Simulation summary

Compound & Space group & Theory & Remark & Result \\
\hline
Sr2PtP2 & C2/m & r²SCAN & - & stiffness coefficient c$_{46}$ -3.0 GPa \\
orthorhombic vanadium manganese germanide (V$_{3}$Mn$_{4}$Ge) & Pmmm & r²SCAN & - & stiffness coefficient c$_{44}$ 51.1 GPa; stiffness coefficient c$_{55}$ 100 GPa; stiffness coefficient c$_{66}$ 95.2 GPa \\
ScNiPtCu & Pmmm & r²SCAN & - & stiffness coefficient c$_{44}$ 100 GPa; stiffness coefficient c$_{55}$ 63.6 GPa; stiffness coefficient c$_{66}$ 88.0 GPa \\
orthorhombic SbTe$_{2}$ & Cmce & r2SCAN+rVV10 & - & stiffness coefficient c$_{11}$ 79.5 GPa; stiffness coefficient c$_{12}$ 32.6 GPa; stiffness coefficient c$_{13}$ 53.0 GPa; stiffness coefficient c$_{22}$ 52.9 GPa; stiffness coefficient c$_{23}$ 23.9 GPa; stiffness coefficient c$_{33}$ 56.2 GPa \\
orthorhombic Y$_{4}$RhPd$_{3}$ intermetallic & Pmm2 & r²SCAN & - & stiffness coefficient c$_{44}$ 42.0 GPa; stiffness coefficient c$_{55}$ 25.0 GPa; stiffness coefficient c$_{66}$ 38.0 GPa \\
monoclinic hafnium niobium selenide (HfNbSe$_{4}$) & C2/m & r2SCAN+rVV10 & - & stiffness coefficient c$_{44}$ 48.5 GPa; stiffness coefficient c$_{55}$ 32.0 GPa; stiffness coefficient c$_{66}$ 17.9 GPa; stiffness coefficient c$_{15}$ -7.9 GPa; stiffness coefficient c$_{25}$ -2.6 GPa; stiffness coefficient c$_{35}$ -29.9 GPa \\
Ba4AuZn3 & Pmm2 & r²SCAN & - & stiffness coefficient c$_{11}$ 32.7 GPa; stiffness coefficient c$_{12}$ 24.8 GPa; stiffness coefficient c$_{13}$ 17.3 GPa; stiffness coefficient c$_{22}$ 32.0 GPa; stiffness coefficient c$_{23}$ 19.3 GPa; stiffness coefficient c$_{33}$ 30.1 GPa \\
orthorhombic Ca$_{3}$YIn$_{2}$ intermetallic & Pmc2$_{1}$ & r²SCAN & - & stiffness coefficient c$_{44}$ 14.7 GPa; stiffness coefficient c$_{55}$ 29.0 GPa; stiffness coefficient c$_{66}$ 25.1 GPa \\
HfAuZn4 & P6/mmm & r²SCAN & - & stiffness coefficient c$_{11}$ 209 GPa; stiffness coefficient c$_{12}$ 76.0 GPa; stiffness coefficient c$_{13}$ 77.2 GPa; stiffness coefficient c$_{33}$ 198 GPa; stiffness coefficient c$_{44}$ 24.9 GPa \\
orthorhombic yttrium titanium oxide (Y$_{2}$Ti$_{2}$O$_{7}$) & Cmc2$_{1}$ & r²SCAN & - & stiffness coefficient c$_{44}$ 19.3 GPa; stiffness coefficient c$_{55}$ 103 GPa; stiffness coefficient c$_{66}$ 65.0 GPa \\
Ba2ZnAsN & P21/m & r2SCAN+rVV10 & - & stiffness coefficient c$_{11}$ 78.7 GPa; stiffness coefficient c$_{12}$ 28.2 GPa; stiffness coefficient c$_{13}$ 34.5 GPa; stiffness coefficient c$_{22}$ 108 GPa; stiffness coefficient c$_{23}$ 27.8 GPa; stiffness coefficient c$_{33}$ 77.6 GPa \\
tetragonal V$_{3}$Ir$_{2}$Pt intermetallic & P4/mmm & r²SCAN & - & stiffness coefficient c$_{11}$ 504 GPa; stiffness coefficient c$_{12}$ 85.3 GPa; stiffness coefficient c$_{13}$ 196 GPa; stiffness coefficient c$_{33}$ 435 GPa; stiffness coefficient c$_{44}$ 157 GPa; stiffness coefficient c$_{66}$ 67.0 GPa \\
monoclinic yttrium sulfide (Y$_{5}$S$_{7}$) & C2/m & r²SCAN & - & stiffness coefficient c$_{46}$ -0.9 GPa \\
orthorhombic Y$_{5}$Pt$_{2}$In$_{4}$ intermetallic & Pbam & r²SCAN & - & stiffness coefficient c$_{11}$ 120 GPa; stiffness coefficient c$_{12}$ 48.5 GPa; stiffness coefficient c$_{13}$ 58.1 GPa; stiffness coefficient c$_{22}$ 137 GPa; stiffness coefficient c$_{23}$ 55.2 GPa; stiffness coefficient c$_{33}$ 106 GPa \\
orthorhombic SrLaGa$_{2}$ intermetallic & Amm2 & r²SCAN & - & stiffness coefficient c$_{11}$ 81.8 GPa; stiffness coefficient c$_{12}$ 23.0 GPa; stiffness coefficient c$_{13}$ 27.7 GPa; stiffness coefficient c$_{22}$ 78.2 GPa; stiffness coefficient c$_{23}$ 29.9 GPa; stiffness coefficient c$_{33}$ 48.1 GPa \\
monoclinic Cu$_{3}$Se$_{2}$F$_{2}$ & P2$_{1}$/c & r²SCAN & - & stiffness coefficient c$_{44}$ 15.4 GPa; stiffness coefficient c$_{55}$ 18.5 GPa; stiffness coefficient c$_{66}$ 11.5 GPa; stiffness coefficient c$_{15}$ -8.6 GPa; stiffness coefficient c$_{25}$ 5.2 GPa; stiffness coefficient c$_{35}$ -21.6 GPa \\
monoclinic C$_{5}$H$_{5}$Cl$_{2}$CuNO & P2$_{1}$/c & r2SCAN+rVV10 & - & stiffness coefficient c$_{11}$ 35.4 GPa; stiffness coefficient c$_{12}$ 11.0 GPa; stiffness coefficient c$_{13}$ 12.9 GPa; stiffness coefficient c$_{22}$ 26.1 GPa; stiffness coefficient c$_{23}$ 7.4 GPa; stiffness coefficient c$_{33}$ 15.3 GPa \\
triclinic K$_{2}$Mn(SeO$_{4}$)$_{2}$·2H$_{2}$O & P$\bar{1}$ & r2SCAN+U & - & stiffness coefficient c$_{44}$ 14.5 GPa; stiffness coefficient c$_{55}$ 13.8 GPa; stiffness coefficient c$_{66}$ 20.7 GPa; stiffness coefficient c$_{14}$ 8.8 GPa; stiffness coefficient c$_{15}$ -0.5 GPa; stiffness coefficient c$_{16}$ -7.0 GPa \\
orthorhombic K$_{2}$PdP$_{2}$S$_{6}$ & Pnma & r2SCAN+rVV10 & - & stiffness coefficient c$_{44}$ 10.3 GPa; stiffness coefficient c$_{55}$ 13.1 GPa; stiffness coefficient c$_{66}$ 6.5 GPa \\
PbFCl-type LaSeF & P4/nmm & r²SCAN & - & stiffness coefficient c$_{11}$ 143 GPa; stiffness coefficient c$_{12}$ 63.6 GPa; stiffness coefficient c$_{13}$ 66.9 GPa; stiffness coefficient c$_{33}$ 116 GPa; stiffness coefficient c$_{44}$ 44.5 GPa; stiffness coefficient c$_{66}$ 54.4 GPa \\
monoclinic HfO2 & P21/c & r²SCAN & - & stiffness coefficient c$_{11}$ 346 GPa; stiffness coefficient c$_{12}$ 180 GPa; stiffness coefficient c$_{13}$ 97.5 GPa; stiffness coefficient c$_{22}$ 429 GPa; stiffness coefficient c$_{23}$ 173 GPa; stiffness coefficient c$_{33}$ 282 GPa \\
Hf2V3Ni & R-3m & r²SCAN & - & stiffness coefficient c$_{11}$ 242 GPa; stiffness coefficient c$_{12}$ 120 GPa; stiffness coefficient c$_{13}$ 126 GPa; stiffness coefficient c$_{33}$ 285 GPa; stiffness coefficient c$_{44}$ 78.4 GPa; stiffness coefficient c$_{14}$ 6.5 GPa \\
trigonal palladium platinum telluride (PdPt$_{2}$Te$_{6}$) & P$\bar{3}$1m & r2SCAN+rVV10 & - & stiffness coefficient c$_{11}$ 149 GPa; stiffness coefficient c$_{12}$ 49.9 GPa; stiffness coefficient c$_{13}$ 34.7 GPa; stiffness coefficient c$_{33}$ 56.3 GPa; stiffness coefficient c$_{44}$ 30.3 GPa; stiffness coefficient c$_{15}$ 16.1 GPa \\
PrZnSn & P63/mmc & r²SCAN & - & stiffness coefficient c$_{11}$ 141 GPa; stiffness coefficient c$_{12}$ 38.7 GPa; stiffness coefficient c$_{13}$ 43.3 GPa; stiffness coefficient c$_{33}$ 81.9 GPa; stiffness coefficient c$_{44}$ 56.3 GPa \\
cubic La$_{3}$Mg$_{2}$Pd$_{6}$ intermetallic & Im$\bar{3}$m & r²SCAN & - & stiffness coefficient c$_{11}$ 94.3 GPa; stiffness coefficient c$_{12}$ 62.9 GPa; stiffness coefficient c$_{44}$ 43.5 GPa \\
rhombohedral magnesium platinum gallium oxide (Mg$_{2}$PtGaO$_{6}$) & R3 & r²SCAN & - & stiffness coefficient c$_{11}$ 312 GPa; stiffness coefficient c$_{12}$ 144 GPa; stiffness coefficient c$_{13}$ 132 GPa; stiffness coefficient c$_{33}$ 280 GPa; stiffness coefficient c$_{44}$ 86.1 GPa; stiffness coefficient c$_{14}$ 10.3 GPa \\
orthorhombic NaTl intermetallic & Cmcm & r²SCAN & elastically unstable & stiffness coefficient c$_{11}$ 24.0 GPa; stiffness coefficient c$_{12}$ 16.7 GPa; stiffness coefficient c$_{13}$ 11.6 GPa; stiffness coefficient c$_{22}$ 32.1 GPa; stiffness coefficient c$_{23}$ 4.3 GPa; stiffness coefficient c$_{33}$ 42.5 GPa \\
monoclinic ScSeS & C2/m & r²SCAN & - & stiffness coefficient c$_{44}$ 27.5 GPa; stiffness coefficient c$_{55}$ 19.0 GPa; stiffness coefficient c$_{66}$ 23.7 GPa; stiffness coefficient c$_{15}$ 15.4 GPa; stiffness coefficient c$_{25}$ 0.9 GPa; stiffness coefficient c$_{35}$ -9.0 GPa \\
hexagonal Ag$_{3}$Sn intermetallic & P$\bar{6}$m2 & r²SCAN & - & stiffness coefficient c$_{11}$ 107 GPa; stiffness coefficient c$_{12}$ 68.7 GPa; stiffness coefficient c$_{13}$ 59.5 GPa; stiffness coefficient c$_{33}$ 124 GPa; stiffness coefficient c$_{44}$ 4.5 GPa \\
orthorhombic barium terbium nickel oxide (BaTb$_{2}$NiO$_{5}$) & Immm & r2SCAN+U & - & stiffness coefficient c$_{11}$ 290 GPa; stiffness coefficient c$_{12}$ 57.1 GPa; stiffness coefficient c$_{13}$ 114 GPa; stiffness coefficient c$_{22}$ 278 GPa; stiffness coefficient c$_{23}$ 73.4 GPa; stiffness coefficient c$_{33}$ 255 GPa \\
Sr2CaRhO6 & P21/c & r²SCAN & - & stiffness coefficient c$_{44}$ 58.1 GPa; stiffness coefficient c$_{55}$ 49.9 GPa; stiffness coefficient c$_{66}$ 71.1 GPa; stiffness coefficient c$_{15}$ -3.5 GPa; stiffness coefficient c$_{25}$ 4.9 GPa; stiffness coefficient c$_{35}$ -6.9 GPa \\
full-Heusler Ru$_{2}$VGa & - & r²SCAN & - & stiffness coefficient c$_{11}$ 435 GPa; stiffness coefficient c$_{12}$ 174 GPa; stiffness coefficient c$_{44}$ 132 GPa \\